DFT results

We ran ωB97M-V/C-PCM//B3LYP-D4 on Si-Si scission by H3PO4(aq) (Si model cluster: SiH(SiH3)2-SiH3) (direct reaction in 1 M etchant without forming an adduct, 3 extra explicit solvent waters) (remark: this method missed its lab check; the change with temperature is unreliable) and found that its log10 of the Eyring rate constant per bond (s⁻¹) at 80 °C and 1 M etchant is -11.2 and its log10 of the Eyring rate constant per bond (s⁻¹) at 160 °C and 1 M etchant is -8.6.

When the aqueous cleavage of the Si-O bond of Si(OH)3-OPO(OH)2 (a cluster model of phosphosilicate glass) by HF (3 further explicit waters, etchant at 1 mol/L, associative path) is calculated with ωB97M-V/C-PCM//B3LYP-D4 (remark: this method missed its lab check; the change with temperature is unreliable), the log10 of the Eyring rate constant per bond (s⁻¹) at 80 °C and 1 M etchant is 6.2.

When the aqueous cleavage of the Si-Si bond of SiH3-SiH3 (a cluster model of silicon) by F⁻ (3 added explicit waters, c(etchant) = 1 mol/L, along the associative path) is calculated with LC-ωPBE-D3(BJ)/SMD//B3LYP-D4 (remark: this method missed its lab check; the change with temperature is unreliable), the log10 of the Eyring rate constant per bond (s⁻¹) at 80 °C and 1 M etchant is -4.8.

When the aqueous cleavage of the Si-C bond of Si(OH)3-CH2NH2 (a cluster model of a low-k film, as made or after a plasma) by acid hydrolysis with H3O⁺ (3 added explicit waters, c(etchant) = 1 mol/L, along the associative path) is calculated with PBE0-D3(BJ)/SMD//B3LYP-D4 (remark: this method missed its lab check; the change with temperature is unreliable), the log10 of the Eyring rate constant per bond (s⁻¹) at 80 °C and 1 M etchant is -11.0 and the log10 of the Eyring rate constant per bond (s⁻¹) at 160 °C and 1 M etchant is -6.8.

We ran ωB97M-V/C-PCM//B3LYP-D4 on the Si(OH)3-NHSiH3 + NH3 reaction in water (Si–N bond breaking, silicon nitride cluster model) (3 added explicit waters, c(etchant) = 1 mol/L, along the associative path) (remark: this method missed its lab check; the change with temperature is unreliable; ωB97M-V's Si-N barriers are far below those from measured etch rates) and found that its log10 of the Eyring rate constant per bond (s⁻¹) at 80 °C and 1 M etchant is -1.6.

When the aqueous cleavage of the Si-O bond of Si(OH)3-OAs(OH)2 (a cluster model of arsenic-doped oxide) by H3PO4 (3 further explicit waters, etchant at 1 mol/L, associative path) is calculated with LC-ωPBE-D3(BJ)/SMD//B3LYP-D4 (remark: this method missed its lab check; the change with temperature is unreliable), the log10 of the Eyring rate constant per bond (s⁻¹) at 80 °C and 1 M etchant is 1.7 and the log10 of the Eyring rate constant per bond (s⁻¹) at 160 °C and 1 M etchant is 1.7.

We ran PBE0-D3(BJ)/SMD//B3LYP-D4 on the aqueous cleavage of the Hf-O bond of Hf(OH)3-OTi(OH)3 (a cluster model of doped or mixed HfO2) by F⁻ (with 3 extra explicit water molecules and 1 M etchant, route where the new group first attaches to the metal) (remark: this method missed its lab check; the change with temperature is unreliable; the metal has fewer neighbors than in many solids, so may react far more easily than its film; the metal may hold too few waters; ωB97M-V's barriers on metals are below measured ones; forms with a further bridge, which can be much lower, were left out) and found that its log10 of the Eyring rate constant per bond (s⁻¹) at 80 °C and 1 M etchant is 4.6.

We ran PBE0-D3(BJ)/SMD//B3LYP-D4 on neutral aqueous hydrolysis of InF2(H2O)–OIn(OH)2(H2O) (a cluster mimicking In2O3) at the In–O bond (+3 explicit H2O, pure H2O, hydrolysis) (remark: this method missed its lab check; the change with temperature is unreliable; the metal has fewer neighbors than in many solids, so may react far more easily than its film; the metal may hold too few waters; ωB97M-V's barriers on metals are below measured ones; forms with a further bridge, which can be much lower, were left out) and found that its log10(k_Eyring/s⁻¹) per bond at 80 °C in pure water is 6.3 and its log10(k_Eyring/s⁻¹) per bond at 160 °C in pure water is 7.4.

When aqueous Si-Ge scission with OH⁻ as the etching species (Si(GeH3)(OH)2-GeH3 cluster for SiGe) (3 added explicit waters, c(etchant) = 1 mol/L, along the associative path) is calculated with LC-ωPBE-D3(BJ)/SMD//B3LYP-D4 (remark: this method missed its lab check; the change with temperature is unreliable; ωB97M-V's barriers for Ge and SiGe are far above those from measured etch rates), the log10 of the Eyring rate constant per bond (s⁻¹) at 80 °C and 1 M etchant is 3.9.

We ran r2SCAN-D4/SMD//B3LYP-D4 on neutral aqueous hydrolysis of GaCl2(H2O)–SbH2 (a cluster mimicking GaSb) at the Ga–Sb bond (+3 explicit H2O, pure H2O, hydrolysis) (remark: this method missed its lab check; the change with temperature is unreliable; the metal has fewer neighbors than in many solids, so may react far more easily than its film; the metal may hold too few waters; ωB97M-V's barriers on metals are below measured ones) and found that its log10(k_Eyring/s⁻¹) per bond at 80 °C in pure water is 0.0 and its log10(k_Eyring/s⁻¹) per bond at 160 °C in pure water is 1.0.

We ran LC-ωPBE-D3(BJ)/SMD//B3LYP-D4 on the aqueous cleavage of the Si-F bond of Si(OSiH3)2(OH)-F (a cluster model of fluorinated SiO2) by acid hydrolysis with H3O⁺ (3 added explicit waters, c(etchant) = 1 mol/L, along the associative path) (remark: this method missed its lab check; the change with temperature is unreliable; probably too high, as the hydronium must stay beside the bond) and found that its log10 of the Eyring rate constant per bond (s⁻¹) at 80 °C and 1 M etchant is -2.3 and its log10 of the Eyring rate constant per bond (s⁻¹) at 160 °C and 1 M etchant is -1.2.

When the aqueous cleavage of the Si-N bond of Si(OH)3-N(SiH3)2 (a cluster model of silicon nitride) by HF with acetic acid (3 further explicit waters, etchant at 1 mol/L, its parts already together, associative path) is calculated with PBE0-D3(BJ)/SMD//B3LYP-D4 (remark: this method missed its lab check; the change with temperature is unreliable; ωB97M-V's Si-N barriers are far below those from measured etch rates), the log₁₀(k_TST/s⁻¹) per bond (80 °C, [preassociated etchant] = 1 M) is 1.4.

We ran PBE0-D3(BJ)/SMD//B3LYP-D4 on the aqueous oxidation of the Si-H bond of Si(NH2)3-H (a cluster model of hydrogen-rich nitride or polysilazane) by H2O2 (explicit solvation by 3 extra waters, 1 molar etchant, oxidation in more than one elementary step) (remark: this method missed its lab check; the change with temperature is unreliable; probably overstates the barrier, as another protonated group would leave first) and found that its log10 of the Eyring rate constant per bond (s⁻¹) at 80 °C and 1 M etchant is 3.2.

We ran PBE0-D3(BJ)/SMD//B3LYP-D4 on aqueous Si-O bond rupture in the SiF3-OSi(NH2)3 cluster model of Si oxynitride with HF2⁻ as the etching species (3 added explicit waters, c(etchant) = 1 mol/L, along the associative path) (remark: this method missed its lab check; the change with temperature is unreliable) and found that its log10 of the Eyring rate constant per bond (s⁻¹) at 80 °C and 1 M etchant is 5.1.

When the solution-phase oxidation by HO2⁻ of the Si–Sn linkage in Si(OH)3–SnH3 (a cluster mimicking SiGeSn, with water as solvent) (explicit solvation by 3 extra waters, 1 molar etchant, oxidation in more than one elementary step) is calculated with PBE0-D3(BJ)/SMD//B3LYP-D4 (remark: this method missed its lab check; the change with temperature is unreliable), the log10 of the Eyring rate constant per bond (s⁻¹) at 80 °C and 1 M etchant is 6.1.

We ran PBE0-D3(BJ)/SMD//B3LYP-D4 on the SiON wet-etch step in which H3PO4 cleaves the Si-O bond of the model cluster Si(NH2)3-OSiH3 in water (3 added explicit waters, c(etchant) = 1 mol/L, along the associative path) (remark: this method missed its lab check; the change with temperature is unreliable; probably overstates the barrier, as another protonated group would leave first) and found that its log10 of the Eyring rate constant per bond (s⁻¹) at 80 °C and 1 M etchant is -3.7 and its log10 of the Eyring rate constant per bond (s⁻¹) at 160 °C and 1 M etchant is -0.6.